According to DFT-HSE06, the Ga2Al2BAs5 (11-20) surface [R3m] (thickness t = 5.8 Å) has a computed band gap of 0.5 eV.
According to WC, BaCaCdSb2 (barium calcium cadmium antimonide) [Cmc21] (remark: doubtful: it includes the strain energy of another functional's geometry) has an enthalpy of formation of -0.9 eV per atom.
According to DFT-r2SCAN, the intermetallic Ba3Mg4La (1 1 0) surface [P4/mmm] (thickness t = 11.7 Å) has a ⟨d_NN⟩ of 3.498 angstrom, a slab thickness d between the centres of the outermost atoms of 9.818 angstrom and a shortest interatomic contact of 3.255 angstrom.
According to DFT-PBEsol, a neutral In-on-Ga antisite (site 3 of 3) in In2Ga3N5 [Cm] (30-atom cell, from the pure elements) (remark: doubtful: it relaxed to a cell whose proportions differ from the given one's by over 8%) has a formation enthalpy of 1.1 eV.
According to r²SCAN+rVV10, NaBa3SrTa3O12 [R-3m] (remark: doubtful) has a m_h* (harmonic average over directions) of 3.580 m0.
According to DFT-HSE06, tungsten dinitride (WN2) [Fd-3m] has a computed widest gap in the density of states around E_F of 1.400 eV and a computed electronic gap between occupied and empty levels of 1.400 eV.
At the r²SCAN+rVV10 level, a neutral Nb-on-K antisite in orthorhombic potassium metaniobate (30-atom host supercell) (remark: doubtful: this method may have relaxed the cell to another structure than the given one) shows a M_tot per cell of 2 Bohr magnetons and a largest on-site spin moment of 0.982 Bohr magnetons.
According to PET-MAD-S 1.6 (machine-learned potential), intermetallic CaMgInZn4 [I-4m2] has a formation energy referenced to the I4/mmm phases of CaMg2Zn4 and CaIn2Zn4 of -34.11 meV per atom.
According to optPBE-vdW, the intermetallic PtNi5 (1 1 0) surface [P4/mmm] (thickness t = 7.3 Å) has a magnetic moment per atom of 0.6 μB/atom.
At the DFT-r2SCAN level, a Re dopant on a vanadium site in calcium metavanadate (CaV2O6) [C2/m] (x_Re = 16.7%) (remark: doubtful) shows a M_tot per cell of 2 Bohr magnetons.
At the DFT-r2SCAN level, cesium strontium chloride (CsSrCl3) [P4/mbm] shows a volume of 36 Å^3/atom.
According to DFT-PBEsol, a neutral Rh-on-Cu antisite (site 1 of 3) in intermetallic Mg4RhCu3 [P4/mmm] (32-atom host supercell) has a density of states N(E) averaged over approximately E_F ± 0.4 eV of 0.393 states/eV per atom.
At the DFT-HSE06 level, the (110) surface of Ba4SbBr5 [C2/m] (9.5 Å film) shows a computed E_g (direct) of 2.304 eV.
At the DFT-r2SCAN level, a neutral O vacancy defect (next to 1 Cd, 1 Mg and 2 Zn) in MgCdZn4O6 (magnesium cadmium zinc oxide) [P3] (36-atom host supercell) shows a computed widest gap in the density of states around E_F of 1.845 eV and a computed electronic gap between occupied and empty levels of 1.845 eV.
According to GFN1-xTB (tight binding), Ga6AsP4Sb [P1] has a formation energy referenced to the Cm phases of Ga6P5Sb and Ga6As5Sb of -5.432 meV per atom.
According to DFT-r2SCAN, a Pb dopant on a Si site (5-fold site) in Mg5Si3 (magnesium silicide) [I4/mcm] (x_Pb = 16.7%) has a density of states N(E) averaged over approximately E_F ± 0.4 eV of 0.332 states/eV per atom.
At the DFT-HSE06 level, the (001) surface of Ca5Pd2 [C2/c] (3.8 Å film) shows a workfunction of 2.7 eV.
According to r²SCAN+SOC, intermetallic TaTi2WMo2 [P4/mmm] has a density of states N(E) averaged over approximately E_F ± 0.4 eV of 1.269 states/eV per atom and a formation energy referenced to the P4/mmm phases of TaW3Mo2 and TaTi3Mo2 of 45.84 meV per atom.
According to DFT-PBEsol, Nb substituting for Ta in LiTaCoGa [F-43m] (1 in 8) has a substitution energy of -0.1 eV.
According to DFT-HSE06, a neutral Pt-on-Y antisite in Y2PtN2 (yttrium platinum nitride) [I4/mmm] (25-atom supercell, referenced to the pure elements) (remark: doubtful: it includes the strain energy of another functional's geometry) has a formation enthalpy of 6.9 eV.
At the PET-OMAD-S (machine-learned potential) level, a neutral Sc vacancy defect (11-fold site) in Sc6CuTe2 (scandium copper telluride) [P-62m] (27-atom supercell, referenced to the pure elements) shows a formation enthalpy of 1.7 eV.
According to DFT-HSE06, In6P3AsSb2 [Pm] has a computed widest gap in the density of states around E_F of 0.341 eV and a computed electronic gap between occupied and empty levels of 0.341 eV.
According to DFT-HSE06, the intermetallic CrPt5 (1 1 0) surface [P4/mmm] (thickness t = 3.8 Å) has a density of states N(E) averaged over approximately E_F ± 0.2 eV of 0.453 states/eV per atom, a DOS spin polarization near E_F of 24.06 % and a largest on-site spin moment of 3.266 Bohr magnetons.
At the DFT-r2SCAN level, the (100) surface of Sc2V3O8 [C2/m] (14.9 Å film) shows a surface energy of 1.7 J m-2.